{"compound": "amorphous InGaZnO4 cooled from the melt at 3 K/ps", "system": "O atom (bonded to 2 In and 2 Zn; 2.97 Å from the defect) at an O vacancy holding one H (charge +1; as H on metal; the missing O was bonded to 3 In and 1 Zn; nearest metals Zn at 2.0 Å, In at 2.0 Å, In at 2.7 Å, In at 3.1 Å and Ga at 3.3 Å)", "method": "r²SCAN", "remark": "such values missed their lab check; a learned potential made the glass; the sign means little, as η is near 1", "C_Q (e²qQ/h) of ¹⁷O [MHz]": 2.28, "electric field gradient asymmetry parameter": 0.95}